Simulation summary

Formula	System	Functional	Remark	Activation energy of non-dissociative desorption at 250 °C (Arrhenius) [eV]	log10 of the first-order rate constant for molecular desorption in s⁻¹ at 150 °C	log10 of the first-order rate constant for molecular desorption in s⁻¹ at 250 °C	log10 of the first-order rate constant for molecular desorption in s⁻¹ at 350 °C
amorphous HfO2 with 6.7 OH per nm²	tetrakis(dimethylamido)hafnium adsorbed on a full inhibitor layer of butyltrihydroxysilane (bound by Si(nBu)(OH)3 + OH* → SiC4H11O3* + H2O; 4.2 per nm²), less one molecule per cell,, 1.19 nm² cell	transition-state theory on HSE06-D3(BJ)//r2SCAN+rVV10	not checked against measurements; one patch of a glass that a learned potential made; the reference layer relaxed to a lower form; with estimated vibrations	0.86	8.8	10.8	12.1